Simulation summary

Compound, Symmetry, System, Functional, Remark, Enthalpy of formation [eV/atom]
rhombohedral In3Al5As3Sb5, "R3m, #160", -, r2SCAN meta-GGA, -, -0.31
hexagonal TiZnGa intermetallic, "P63/mmc, #194", -, DFT-LDA, doubtful: it includes the strain energy of another functional's geometry, -0.39
MnOs4Co2Pd, I4/mmm, -, MACE-MPA-0 (machine-learned potential), -, 0.43
rhombohedral magnesium tin sulfide (MgSnS3), "R-3, #148", -, PET-OMat-S (machine-learned potential), doubtful: it includes the strain energy of another functional's geometry, -0.74
orthorhombic silver thallium manganese telluride (AgTlMnTe2), "F222, #22", -, MACE-MPA-0 (machine-learned potential), -, -0.21
rhombohedral calcium niobium oxide (Ca3Nb2O8), "R-3m, #166", -, DFT (PBEsol), -, -2.94
trigonal Cd2Cu4S5Se, "P3m1, #156", -, PET-OMat-S (machine-learned potential), -, -0.26
tetragonal strontium cadmium oxide (Sr2CdO3), "I4/mmm, #139", -, DFT-LDA, doubtful: it includes the strain energy of another functional's geometry, -2.42
trigonal radium mercury phosphide (RaHg2P2), "P-3m1, #164", -, DFT (PBEsol), -, -0.37
orthorhombic lanthanum cobalt phosphide (LaCo2P), "Cmmm, #65", moments aligned ferromagnetically, r2SCAN meta-GGA, doubtful: it includes the strain energy of another functional's geometry, -0.56
tetragonal cesium copper bromide (CsCuBr2), "P4/nmm, #129", -, r2SCAN meta-GGA, -, -1.27
BeHgZn2Se4, R3m, -, r2SCAN meta-GGA, -, -0.65
Ti2Mo2C3, R3m, -, RPA@r2SCAN, doubtful: it includes the strain energy of another functional's geometry, -0.40
orthorhombic TaTi3C2Si2, "Pmm2, #25", -, rSCAN, doubtful: it includes the strain energy of another functional's geometry, -0.38
cubic barium strontium hafnium oxide (BaSrHf2O6), "Fm-3m, #225", -, r2SCAN meta-GGA, -, -3.63
La3Fe2Ge2, Immm, -, r2SCAN+rVV10, -, -0.31